First-principles data

mu-Ni7Nb6(10-11), film 8.2 angstroms in thickness by r2SCAN meta-GGA => average DOS within approximately ±0.2 eV of the Fermi level 1.102 states/eV per atom
Al4Ag5(100) (space group I4/mmm), film 8.7 angstroms in thickness by r2SCAN+rVV10 => average DOS within approximately ±0.2 eV of the Fermi level 0.299 states/eV per atom
Mn4CaGe6(001) (space group I-42m), film 13.1 angstroms in thickness by GGA-PBEsol => average DOS within approximately ±0.2 eV of the Fermi level 0.499 states/eV per atom, spin polarisation of the electronic states near the Fermi level -51.47 %, maximum atom-resolved spin moment 2.238 μB
Al2Mo3Ti3(10-10) (space group R32), film 8.1 angstroms in thickness by HSE06 hybrid DFT => average DOS within approximately ±0.2 eV of the Fermi level 0.590 states/eV per atom
In3Cu(010) (space group P21/m), film 15.8 angstroms in thickness by GGA-PBEsol => average DOS within approximately ±0.2 eV of the Fermi level 0.410 states/eV per atom
In2CuLa(110) (space group Cmcm), film 8.3 angstroms in thickness by HISS => average DOS within approximately ±0.2 eV of the Fermi level 0.598 states/eV per atom
Y5AsSb4 (space group I4/mmm) by DFT-LDA => average DOS within approximately ±0.2 eV of the Fermi level 0.136 states/eV per atom
In8Sn (space group I4/mmm) by MS-B86bl => average DOS within approximately ±0.2 eV of the Fermi level 0.440 states/eV per atom
AlInSc, slab model of the (11-20) surface, ~14 Å thick by DFT-LDA => average DOS within approximately ±0.2 eV of the Fermi level 0.527 states/eV per atom
BiRh6Mg5, slab model of the (010) surface, t_film ≈ 13 Å, surface ∥ parent {110}_cubic by r2SCAN meta-GGA => average DOS within approximately ±0.2 eV of the Fermi level 0.414 states/eV per atom
Mo4BSi (space group P4/mcc), (101) surface, 5.5 Å film by r2SCAN+SOC => average DOS within approximately ±0.2 eV of the Fermi level 0.590 states/eV per atom
Nb3Ru (space group Immm), (100) surface, 9.6 Å film by optB88-vdW => average DOS within approximately ±0.2 eV of the Fermi level 1.031 states/eV per atom